| Compound | Space group | System | Method | Remark | Result |
|---|---|---|---|---|---|
| Rh | Fm-3m | Mo on Rh's site | r²SCAN | the same calculation in PBEsol missed its lab check | elastic dipole P, with P$_{ij}$ = P δ$_{ij}$ (positive for expansion of the host) 2.7 eV |
| diamond cubic elemental silicon | - | S–Te complex (S$_{\mathrm{Si}}$–Te$_{\mathrm{Si}}$), charge +2, atom: S with 3 Si at 2.28 to 2.29 Å, part of the defect | r2SCAN ΔSCF | such values missed their lab check, which had only other elements; one k-point can split like atoms by about 0.3 eV; less sure, as charge may have moved towards the hole | S 2p XPS chemical shift vs. S on the Si site (q = 0) 0.44 eV; S 2p XPS shift due to final-state effects (referenced to sulfur substituting for silicon in the 0 charge state) 0.38 eV |
| a-InGaZnO (In:Ga:Zn = 1:3:2) | - | O atom (neighbours Ga at 1.84 Å (which has 4 O), Ga at 1.87 Å (3 O), Ga at 1.93 Å (5 O); 2.26 Å from the defect) at an O vacancy (charge +1; the missing O was bonded to 1 Ga and 3 Zn; nearest metals Zn at 1.4 Å, Ga at 1.6 Å, Ga at 3.2 Å, Zn at 3.2 Å and Ga at 3.6 Å) | HSE06 on r2SCAN geometries | a learned potential made the glass; this form is never the stable one in HSE06 | s-orbital spin population in the atom's PAW sphere 0.006 electrons; spin-up minus spin-down p occupancy of the atom's PAW sphere 0.057 electrons |
| gaseous HfCl4(PMe3)⁺ | - | doublet, cation of: tetrachloro(trimethylphosphine)hafnium | ωB97X-D3(BJ) | - | q$_{Hirshfeld}$(Hf) 0.65 e; minimum Hirshfeld atomic charge q(Cl) -0.12 e; most positive Cl net atomic charge by Hirshfeld partitioning -0.10 e; Hirshfeld charge on the trimethylphosphine ligand 0.83 e; Hirshfeld ρ$_s$(Hf) 0.03; lowest spin population on an individual chlorine atom from Hirshfeld analysis 0.00 |
| the gas-phase abstraction WF6 + SiH3 → WF5 + SiH3F | - | - | ωB97M-V//ωB97X-D3(BJ) | - | κ$_{Eckart}$ (highest TS, 100 °C) 1; κ$_{Eckart}$ (highest TS, 200 °C) 1; κ$_{Eckart}$ (highest TS, 300 °C) 1; κ$_{Eckart}$ (highest TS, 400 °C) 1 |
| NH$_2$/NH-terminated amorphous Si$_3$N$_4$ (4.3 NH$_2$/nm², 4.3 NH/nm²) | - | reaction [CH3O3S]* + MoCl5 → Cl* + [CH3O3S]MoCl4 at a full inhibitor layer of methanesulfonic acid (bound by MeSO3H + NH2* → CH3SO3* + NH3; 3.4 per nm²), less one molecule per cell,, supercell area 1.16 nm², p$_{gas}$ = 10 Pa | transition-state theory on rev-vdW-DF2//r2SCAN+rVV10 | not checked against measurements; from a constrained structure, not a true saddle; its edge-sharing tetrahedra may be unusually reactive; one patch of a glass that a learned potential made; the slab has a lower form; with estimated vibrations | log10 of the forward rate constant from the adsorbed state (s⁻¹) at 400 °C -8.8 |
| titanium | P6$_3$/mmc | random substitution of titanium by silicon, concentration of 6.2 per 100 host sites | PBEsol | - | density of states at the Fermi level 0.99 states/(eV atom) |
| gaseous Co(tBu-dad) | - | name: (1,4-di-tert-butyl-1,4-diazabutadiene)cobalt | PBE0-D3(BJ)//ωB97X-D3(BJ) | the doublet is spin-contaminated, so the true gap may differ much; a ground state's spin is unsure | ΔE$_{elec}$ (doublet − quartet) 0.02 eV |
| amorphous InGaZnO4 of low density (5.24 g/cm³) | - | O atom (bonded to 1 In and 2 Ga; 2.91 Å from the defect) at an O vacancy holding one H (charge +1; as H on metal; the missing O was bonded to 1 Ga and 2 Zn; nearest metals Ga at 1.9 Å, Zn at 2.1 Å, Zn at 2.2 Å, Zn at 3.0 Å and Ga at 3.0 Å) | r²SCAN | not checked against measurements; a learned potential made the glass; includes a lasting rearrangement of the glass; without the cell's charged background, about 0.2 eV higher per unit of positive charge; with the core hole its sign may differ | ΔE$_B$(O 1s, initial state) with respect to the pristine-film O average 0.65 eV; initial-state chemical shift of the O 1s XPS binding energy from the same atom's defect-free value 0.31 eV |
| (112) facet of tetragonal WSi$_2$, Si-terminated, with adsorbed SiCl | - | 1.24 nm² surface supercell | rev-vdW-DF2 | not checked against measurements; the surface itself rearranges; may be far too high, as forms that rebuild the surface were set aside | mean energy of formation per adspecies at a surface density of 4.8 nm⁻², relative to SiH$_4$(g), HCl(g) and H$_2$(g) -1.32 eV |
| zinc-blende gallium(III) antimonide | F$\bar{4}$3m | interstitial Ti atom (Ti$_{\mathrm{i}}$), under the most favourable growth conditions for the dopant, Δμ_Ti = -1.04 eV relative to the elemental phase | r2SCAN+rVV10 with HSE06 band edges | an unsure finite-size correction; a lower state may be missing; the defect may not keep this charge in a larger cell; not checked against measurements | defect formation energy ΔH$_D$,q (q = +3, E$_F$ = E$_V$) 2.12 eV |
| carbon | Fd$\bar{3}$m | Li at a substitutional site (Li$_{\mathrm{C}}$), +1 charge state with 2 unpaired spins, lithium displaced from the lattice site on relaxation, excluding scattering by free carriers | r2SCAN + T-matrix and Boltzmann transport | this method missed its lab check on dopants that give free carriers; leaves out scattering by the defect's spin or reorientation; rough, as an atom is too loosely held to be harmonic | phonon thermal conductivity at room temperature and a defect density of 1 × 10¹⁷ cm⁻³ 2330 W m-1 K-1; k$_L$ (300 K, defect conc. 1e18 cm⁻³) 2200 W m-1 K-1; lattice thermal conductivity (LTC) with 1 × 10^19 defects/cm^3 at room temperature 1560 W m-1 K-1; lattice heat conductivity for 1 × 10²⁰ defects per cubic centimetre at room temperature 643 W m-1 K-1; κ$_L$ at room temperature with 1 × 10²¹ defects/cm³ 216 W m-1 K-1 |
| ruthenium metal | Fm$\bar{3}$m | Mo_Ru at the (111) CTB | PBEsol on r2SCAN geometries | not checked against measurements; the reference site may not be converged | E$_{seg}$ at the site nearest the fault plane, negative for binding -0.060 eV |
| 4H-carborundum | - | N–N complex (N$_{\mathrm{i}}$–N$_{\mathrm{i}}$), 4H polytype, charge -1, spin 1/2, about C1 symmetry, nucleus: Si with 4 C at 1.85 to 1.90 Å, 2.52 Å from the atom with the most spin | r2SCAN on HSE06 geometries | this charge is never the stable one; the isotropic part lacks core polarization | A$_{iso}$(²⁹Si) -135 MHz; silicon-29 dipolar hyperfine coupling constant (A∥ − A$_{iso}$)/2 -11.7 MHz |
| Cl_Si in TiSi$_2$(111) (C54 phase, Si termination, depth 0.6 Å) | - | lattice constants ordered a < b < c, chlorine displaced from the site upon relaxation | RPBE on rescaled rev-vdW-DF2 geometries | the same calculation in rev-vdW-DF2 missed its lab check on pure metals; the clean surface is partly reconstructed | energy to replace one silicon atom with chlorine, referred to gaseous HCl less half a molecule of H$_2$ and to solid silicon -0.24 eV; energy of segregation from the corresponding site 4.4 Å deep to this site (negative if favorable) -2.92 eV |
| amorphous SiO$_2$ surface with a coverage of 4.1 OH/nm² | - | etch step (*O)3SiF + HBr(g) → (*O)2SiBrF + *OH (HBr breaking the Si-O back bond), cleavage of the 1.63 Å bond of the Si initially coordinated by F at 1.56 Å and O at 1.61, 1.62 and 1.63 Å, cell area 1.45 nm² | r2SCAN+rVV10 | one patch of a glass that a learned potential made; one site of one small amorphous model; the surface is metastable, as it has a lower form; charges from the smooth valence density | Bader charge of the reacting O atom at the transition state -1.50 e; Bader charge of the reacting Si atom at the transition state 3.13 e; Bader charge of the reacting Br atom at the transition state -0.63 e; Bader charge of the reacting H atom at the transition state 0.68 e |
| gas-phase dissociation SiCl2(OEt) → SiCl2 + OEt | - | - | ωB97M-V//ωB97X-D3(BJ) | not checked against measurements; a structure keeps a stray imaginary mode | energy required to break the bond at T = 0 K 2.83 eV |
| monoclinic HfO2 | P21/c | Sc on Hf's site | DD-RSH-CAM | - | shortest Sc–O bond length, q = +3 2.00 Å; off-center distance of the Sc dopant, charge state +3 0.57 Å; shortest Sc–O bond length, q = +2 2.06 Å; off-center distance of the Sc dopant, charge state +2 0.19 Å; shortest Sc–O bond length, q = +1 2.06 Å; off-center distance of the Sc dopant, charge state +1 0.20 Å |
| neutral aqueous hydrolysis of Si(OH)$_3$–NHBH$_2$ (a cluster mimicking SiBN) at the Si–N bond | - | associative pathway in pure water, 3 extra explicit H2O | ωB97M-V/C-PCM//B3LYP-D4 | this method missed its lab check; the change with temperature is unreliable; ωB97M-V's Si-N barriers are far below those from measured etch rates | base-10 logarithm of the per-bond Eyring rate (s⁻¹) in neat water at 80 °C -6.1; base-10 logarithm of the per-bond Eyring rate (s⁻¹) in neat water at 160 °C -4.3 |
| isolated system of one neutral sodium atom and one neutral osmium atom | - | spin-polarized (unrestricted), lowest state found | scalar-relativistic r2SCAN | - | net number of unpaired electrons at 0.6 Å 3; net number of unpaired electrons at 0.7 Å 3; net number of unpaired electrons at 0.8 Å 3; net number of unpaired electrons at 0.9 Å 3; net number of unpaired electrons at 1 Å 1; net number of unpaired electrons at 1.1 Å 1 |
| reaction [Zn(C$_2$O$_4$)(H$_2$O)$_4$](aq) ⇌ [Zn(C$_2$O$_4$)(OH)(H$_2$O)$_2$]⁻(aq) + H$_2$O + H⁺(aq) | - | ligand, in any protonation state: oxalate | LC-ωPBE-D3(BJ)/SMD//B3LYP-D4 with no outer waters and a literature proton hydration energy | the same calculation in ωB97M-V/SMD missed its lab check; the method's mean absolute error on like measurements is 4.1 log units | −log₁₀ K$_a$ (T = 25 °C) 9.6 |
| the aqueous reaction Si(NH2)3(N(CH3)(SiH3)) + H2O → SiH3(NHCH3) + Si(OH)(NH2)3 | - | undissociated molecules at 1 mol/L in pure water, no explicit solvent | DLPNO-CCSD(T)/CBS//B3LYP-D4 plus ωB97M-V/SMD solvation | checked against only a few measurements | free-energy change ΔG from reactants to products at 25 °C -47.5 kJ mol⁻¹ |
| gas-phase reaction Al(CH3CH(CH3)O)(CH3)2 + cyclo[OSiH2OSiH2] → Al(OSiH2OSiH2CH3)(CH3CH(CH3)O)(CH3) | - | second reactant: a molecular model of a siloxane ring of two Si; surface modeled: silica | ωB97M-V//ωB97X-D3(BJ) | not checked against measurements; the new group bends back onto the metal, which a surface may not allow | enthalpy change of the reaction at 298 K -194.5 kJ mol⁻¹; molar Gibbs energy change on reaction at 100 °C and a pressure of 1 bar -126.3 kJ mol⁻¹; molar Gibbs energy change on reaction at 200 °C and a pressure of 1 bar -107.6 kJ mol⁻¹; molar Gibbs energy change on reaction at 300 °C and a pressure of 1 bar -88.9 kJ mol⁻¹; molar Gibbs energy change on reaction at 400 °C and a pressure of 1 bar -70.2 kJ mol⁻¹ |
| MoNi3 | Pmmn | r2SCAN structure, axes a < c < b | PBEsol + Boltzmann transport with a constant mean free path | not checked against measurements | transverse ordinary magnetoresistance Δρ/ρ$_0$ (three-axis mean, B × mean free path = 100 T·nm) 0.99 %; transverse ordinary magnetoresistance Δρ/ρ$_0$ (three-axis mean, B × mean free path = 1000 T·nm) 30 %; orbital LMR at B × MFP = 100 T nm (mean of three axes) 0.42 %; orbital LMR at B × MFP = 1000 T nm (mean of three axes) 14 % |
| β-phase Ga$_2$O$_3$ (C2/m) at a doping level of 3.2×10²¹ cm⁻³ (Zr substituting for 8.33% of the Ga atoms) | - | neutral dopant in a periodic supercell, site coordinated by 6 O, undoped r2SCAN lattice parameters, without SOC | TASK on r2SCAN geometries | not checked against measurements; dopant states pin the Fermi level, so the carrier count is an estimate | change in VBM energy due to doping, with the host atom cores as reference -0.150 eV; VBM spectral weight 91 %; Zr character of the VBM 0.2 %; doping-induced conduction band edge shift (aligned at the host cores) 0.056 eV; band-unfolding weight of the CBM state 91 %; projection of the CBM state onto Zr 1.8 % |
| cuprite dicopper oxide | - | diffusion of interstitial H, path: the lowest for long-range travel, charge +1 | r²SCAN | not checked against measurements | diffusion energy barrier 0.27 eV; migration volume (positive if pressure raises the barrier) 1.4 Å³; lowest slope of migration energy vs. tensile biaxial strain in the (001) plane among hop orientations -14 meV/%; dE_m/dε for in-plane biaxial strain, (001) plane (ε > 0 in tension, max. over orientations) 3 meV/%; lowest (signed) strain coefficient of the migration energy among orientations, under uniaxial tension along [110] -5 meV/%; largest (most positive) strain coefficient of the migration energy among orientations, under uniaxial tension along [110] 1 meV/% |
| rock-salt Ga$_{0.75}$Sc$_{0.25}$N doped with 4.17 at.% La (cation basis) | - | fully relaxed Ga$_{34}$Sc$_{12}$La$_2$N$_{48}$ supercell, one special quasi-random structure | PBEsol | not checked against measurements | cell length a 4.429 Å |
| Mo(321) with adsorbed BBr$_2$ | - | - | rev-vdW-DF2 | some starts fell apart, so it may be short-lived | total net Bader charge summed over the adsorbate atoms -0.87 e; work function change upon adsorption at one adsorbate per 1.11 nm² 0.01 eV; top harmonic vibrational frequency of the adsorbed species 520 cm⁻¹ |
| Ir(211) with adsorbed CCHCHCHC(C)O | - | - | rev-vdW-DF2 | - | total net Bader charge summed over the adsorbate atoms -0.82 e; work function change upon adsorption at one adsorbate per 1.09 nm² -0.18 eV; top harmonic vibrational frequency of the adsorbed species 3027 cm⁻¹ |
| reaction Ni(acac)* → Ni* + acac* on Ni(111) | - | acac: acetylacetonate | rev-vdW-DF2 | - | r(Ni···O) of the scissile bond in the transition structure 2.44 Å; absolute value of the transition-state imaginary frequency, frozen slab 60 cm⁻¹; q$_{ads}$(TS), net Bader charge -0.77 e; ZPE correction to E$_a$,fwd -0.08 eV |
| slab of Pca2_1 Hf$_{0.5}$Zr$_{0.5}$O$_2$(001) in contact on both sides with the Si face of short-circuited MoSi$_2$(001) electrodes | - | 8 cation planes thick, ordered alloy, tetragonal MoSi2 strained to fit the film, abrupt single-domain model, polarization counted from cubic fluorite, polarized from bottom to top, with one O vacancy in the outermost layer at the bottom interface, one per 53 Å², neutral cell | r2SCAN+rVV10 | not checked against measurements | VFE (uncorrected, relative to O$_2$ at 0 K) 4.24 eV; number of electrons donated by the defect to the bottom electrode's own atoms (Bader analysis) 1.23; defect-induced Bader electron gain of the top electrode's own atoms 0.02 |
| gaseous FeS | - | name: iron monosulfide | ωB97M-V//ωB97X-D3(BJ) | - | Fe 3d character of the orbital vacated on vertical ionization 100 %; root-mean-square radius of the orbital emptied on vertical ionisation 0.8 Å |